## trigonal magnesium zinc oxide Mg2ZnO3 in No. 164
r2SCAN+rVV10 results
net magnetic moment μ: 0.00 μB/atom

## hexagonal intermetallic CaAu2Zn3 in No. 191
r2SCAN results
net magnetic moment μ: 0.00 μB/atom

## hexagonal gadolinium nickel arsenide Gd2NiAs2 in No. 194
r2SCAN results
remark: the magnetic order is undecided
net magnetic moment μ: 0.00 μB/atom

## Ba3(BO3)As in P63/mmc
r2SCAN+rVV10 results
net magnetic moment μ: 0.00 μB/atom